Simulation summary

rev-vdW-DF2 predicts that F diffusion along the coincidence interface of Rh(111) with two sheets of graphene (matched at 13:16 surface cells, rotated by 13.9°, graphene strained by -1.6% and -1.6%) (remark: the same calculation in r2SCAN missed its lab check; an idealized interface) has a fluorine interstitial migration energy in the [1̄01] direction of 0.35 eV and a fluorine interstitial migration energy in the [12̄1] direction of 0.35 eV.

r2SCAN gives F diffusion along the coincidence interface of Ru(0001) with Si-terminated 3C-SiC(111) (matched at 4:3 surface cells, rotated by 30°, SiC strained by 1.4% and 1.4%) (remark: this method missed its lab check; an idealized interface) a fluorine interstitial migration energy in the [21̄1̄0] direction of 0.98 eV and a fluorine interstitial migration energy in the [011̄0] direction of 0.98 eV.